According to rev-vdW-DF2//r²SCAN+rVV10, the reaction O-H* + TiCl4 → O-TiCl3* + HCl (first ligand exchange) on hydroxylated rutile SnO2(110) with 4.7 terminal OH and 4.7 bridging OH per nm² (periodic surface cell, 1.29 nm²) (remark: not checked against measurements; includes a rearrangement after desorption; sensitive to the slab's thickness) has a desorption energy of the gaseous product of 0.09 eV.
According to rev-vdW-DF2//r²SCAN+rVV10, the etch step (*Si)SiBr3 + Br(g) → *Si• + SiBr4(g) (Br• breaking the last Si-Si back bond; once the site has reacted with 2 HBr) on Si(111), with one H on each top Si atom (1.15 nm² cell) (remark: not checked against measurements; its electronic state is in doubt; the path was followed in a higher electronic state) has a desorption energy of the gaseous product of 0.38 eV.
At the ωB97M-V//r²SCAN+rVV10 level, the etch step *W + *OH + HF(g) → *W-F + H2O(g) (HF turning OH into H2O; once the site has reacted with 1 HF) on bare (001) surface of monoclinic WO3 (1.08 nm^2 surface supercell) (remark: not checked against measurements; a better way to the gas may need less) shows a desorption energy of the gaseous product of 2.25 eV.
According to r²SCAN+rVV10, the reaction O-H* + O-GaEt2* → (O)2GaEt* + C2H6 (later ligand exchange; following O-H* + GaEt3 → O-GaEt2* + C2H6; the grafted Ga is bonded to two O of the surface) on amorphous InGaZnO4 with 6.9×10¹⁴ OH/cm² (periodic surface cell, 1.16 nm²) (remark: not checked against measurements; includes a rearrangement after desorption; one patch of a glass that a learned potential made) has a desorption energy of the gaseous product of -0.87 eV.
According to rev-vdW-DF2//r²SCAN+rVV10, the etch step (*O)SiF3 + CHF3(g) → *OCHF2 + SiF4(g) (CHF3 breaking the last Si-O back bond; once the site has reacted with 2 HF) on amorphous SiO2 with 4.1 F per nm² (at the Si that starts bonded to F at 1.56, F at 1.57, F at 1.57 and O at 1.60 Å, whose 1.60 Å bond breaks, 1.45 nm² cell) (remark: not checked against measurements; a better way to the gas may need less; one patch of a glass that a learned potential made; one site of one small amorphous model; the surface is metastable, as it has a lower form) has a desorption energy of the gaseous product of 0.21 eV.
According to HSE06-D3(BJ)//r²SCAN+rVV10, the etch step *AsH2 + *AsH → *As + AsH3(g) (AsH3 forming from AsH2 and a neighbouring AsH; once the site has reacted with 3 HBr) on clean GaAs(110) (supercell cross-section 1.35 nm²) (remark: not checked against measurements; a better way to the gas may need less; the product's form varies between like surfaces) has a desorption energy of the gaseous product of 1.22 eV.
At the rev-vdW-DF2//r²SCAN+rVV10 level, the ligand transfer Cl* + H(Me2amd) → Me2amd* + HCl (Me2amd = N,N'-dimethylacetamidinate), which hands Me2amd to a top Hf atom (originally bonded to 4 O and 3 Cl) on chlorinated monoclinic HfO2(-111), with 9.2 Cl per nm² (1.31 nm² cell) (remark: not checked against measurements; a far lower form of the product probably exists; a surface atom is also pulled from its site; includes a rearrangement after desorption; includes the strain of a crowded layer; the product has a lower form) shows a desorption energy of the gaseous product of -0.11 eV.